{"formula": "perovskite CaTiO3 with 2 substitutional Ta_Ti and 1 V_Ca in 8 formula units", "case": "most stable configuration found, fully relaxed, P1 symmetry, pseudocubic a ≤ b ≤ c", "xc": "DFT (LDA)", "remark": "not checked against measurements; the perovskite cell's tilts and polarity may come from its cation order", "mean angle subtended at a shared anion by adjacent octahedral cations [°]": 153.0, "max. cell-angle deviation from 90° [°]": 1.3}